DFT results

[DD-PBE0 on HSE06 geometries] monoclinic ZrO2 (P21/c), Sc on Zr's site next to a vacancy of O, charge 0, spin 1/2, on the O site with 3 Zr at a mean 2.09 Å, about C1 symmetry, nucleus: Zr with 6 O at 2.04 to 2.26 Å, with the most spin: local spin population from Voronoi analysis = 0.312 electrons